Computed values

GGA-PBEsol gives the (110) surface of PtNiCu2 (Pmm2) (8.5 Å film) a surface energy per unit area of 1.80 J m-2.
GGA-PBEsol gives Ti3GeO8 (C2/m, monoclinic) an average bond length from Ti to its 6 closest atoms of 1.954 angstrom.
GGA-PBE predicts that K4OI2 (I4/mmm, tetragonal) has an a-axis lattice constant of 5.332 angstrom, a unit-cell parameter c of 17.65 angstrom, a crystal density of 2.820 g cm⁻³, an average nearest-neighbour interatomic distance of 2.910 angstrom and a shortest interatomic contact of 2.590 angstrom.
Measurements on MnSe (α, Fm-3m) find a formation enthalpy of -171.5 kJ/mol (298.15 K). r²SCAN gives MnSe (manganese selenide) (Fm-3m, cubic) (remark: doubtful: it includes the strain energy of another functional's geometry) a formation energy per atom of -0.68 eV/atom.
LDA gives ZnBeO2 (P3m1, trigonal) a calculated largest energy gap near the Fermi level of 1.086 eV and a calculated energy gap between occupied and unoccupied states of 1.086 eV.
GGA-PBE predicts that a neutral vanadium vacancy in VTa2O6 (P4_2/mnm, tetragonal) (36 atoms/cell) has an average outward displacement of the defect's nearest neighbors of 0.111 angstrom and a largest atomic shift in the host crystal of 0.153 angstrom.
LDA predicts that ordered Sn0.5Si0.5O2 (Cmmm, orthorhombic) has a mean atomic volume of 9.6 A^3/atom.
RPBE predicts that Ta substituting for Re in cubic ReO3 (Pm-3m) (1 in 8) (remark: doubtful) has a substitution energy of -3.49 eV.